Calculations on Ge on C's site next to N on C's site in C (Fd-3m) (charge 0, Cs symmetry) with PBEsol at r2SCAN's lattice yield a mean separation of the defect's nitrogen atom from 2 neighbouring carbon atoms of 1.428 angstrom.